Computed values

C at the Σ3 (111)[1-10] symmetric tilt grain boundary in fcc Cu, one solute atom per 0.66 nm² | r2SCAN (remark: not checked against measurements) | FS segregation energy with the solute in its most stable site on either fracture surface, interstitial site in bulk Cu as zero (negative = bound) -0.30 eV